TiTaCoAl5 (space group P4/mmm), on the lattice of TiTaNbAl5
functional: r2SCAN meta-GGA
mean distance to the nearest neighbour: 2.792 Å
mean distance from the Co site to its 12 nearest neighbours: 2.797 Å

HfAu2 (space group I4/mmm, tetragonal), in the TiAu2 lattice
functional: r2SCAN meta-GGA
mean distance to the nearest neighbour: 2.812 Å
mean distance from the Hf site to its 10 nearest neighbours: 2.829 Å

PtNiSe4 (space group P2/m), on the lattice of PtNiS4
functional: r2SCAN+D3(BJ)
mean distance to the nearest neighbour: 2.368 Å
mean distance from the Se site to its 3 nearest neighbours: 2.401 Å

YTeF (space group P6_3mc, hexagonal), in the YSeF lattice
functional: r2SCAN meta-GGA
mean distance to the nearest neighbour: 2.503 Å
mean distance from the Te site to its 10 nearest neighbours: 3.085 Å

HfLiZn (space group P-6m2, hexagonal), in the HfCuZn lattice
functional: DFT (PBEsol)
mean distance to the nearest neighbour: 2.600 Å
mean distance from the Li site to its 3 nearest neighbours: 2.470 Å

AuAsS2 (space group Pm, monoclinic), in the AuPS2 lattice
functional: HSE06+D3
mean distance to the nearest neighbour: 2.196 Å
mean distance from the As site to its 4 nearest neighbours: 2.238 Å

NaK2Br3 (space group I4/mmm, tetragonal), in the NaK2Cl3 lattice
functional: r2SCAN meta-GGA
mean distance to the nearest neighbour: 2.962 Å
mean distance from the Br site to its 6 nearest neighbours: 3.055 Å

NaSrAlF6 (space group P312, trigonal)
functional: HSE06 hybrid DFT
remark: doubtful: two programs disagree under PBEsol
mean distance to the nearest neighbour: 1.936 Å
mean distance from the Al site to its 6 nearest neighbours: 1.818 Å